Calculated properties

Calculations on silicon diffusion along the CSL heterointerface of Rh(111) and Ta-terminated TaN(0001) in the WC structure (16:13 lattice match, 13.9° rotation, strains of 1.5% and 1.5% in TaN) with RPBE (remark: the same calculation in r2SCAN missed its lab check; an idealized interface; may depend on the cell's width; metastable, as the host can rebuild around the defect) yield a segregation energy, E_seg, with respect to the most stable bulk site in Rh (negative for attraction) of -0.02 eV. Calculations on Zn2SnO4 (P4122) containing 7.7×10²⁰ cm⁻³ substitutional W on Zn sites (3.12% site fraction) (neutral impurity under periodic boundary conditions, site surrounded by 6 O, site-symmetry group 2, cell held at the undoped r2SCAN lattice, without spin-orbit coupling) with LAK on r²SCAN geometries (remark: not checked against measurements) yield a W character of the CBM of 22 % and a conduction band edge spin splitting (minority minus majority) of -0.051 eV.